{"formula": "copper zinc gallium sulfide Cu2ZnGa2S5", "sg": "Cm", "xc": "PBEsol", "median of the energy distribution of optical transitions [eV]": 5.090}
{"formula": "SrCaMg4Al4N8", "sg": "P1", "xc": "HSE06", "median of the energy distribution of optical transitions [eV]": 8.644, "enthalpy of mixing ΔH_mix from the Cm end members CaMg2Al2N4 and SrMg2Al2N4 [meV atom⁻¹]": 2.758}
{"formula": "pyrochlore Lu2Zr2O7", "sg": "Fd-3m", "xc": "HSE06", "median of the energy distribution of optical transitions [eV]": 10.14}
{"formula": "GaAl5Sb6", "sg": "Pmm2", "xc": "PBEsol", "median of the energy distribution of optical transitions [eV]": 3.388}
{"formula": "β-ruthenium tetraphosphide", "xc": "r2SCAN+rVV10", "median of the energy distribution of optical transitions [eV]": 4.323}
{"formula": "Li5ReN4", "sg": "Pmmn", "case": "Tc substituting for Re, 1 in 4", "xc": "PBEsol", "median of the energy distribution of optical transitions [eV]": 5.693}
{"formula": "NaCuTiF6", "sg": "P312", "xc": "HSE06+BSE", "median of the energy distribution of optical transitions [eV]": 4.509}
{"formula": "tellurium dioxide", "sg": "Pmc21", "xc": "G0W0+BSE", "median of the energy distribution of optical transitions [eV]": 6.352}
{"formula": "zinc cadmium tin oxide ZnCdSn2O6", "sg": "R32", "xc": "DD-r2SCANH", "median of the energy distribution of optical transitions [eV]": 10.98}
{"formula": "wurtzite silicon carbide", "case": "Sn at the Si position, 1 out of 24", "xc": "PBEsol", "median of the energy distribution of optical transitions [eV]": 6.968}
{"formula": "tribarium silicate", "sg": "P-43m", "xc": "DD-r2SCANH", "median of the energy distribution of optical transitions [eV]": 12.78}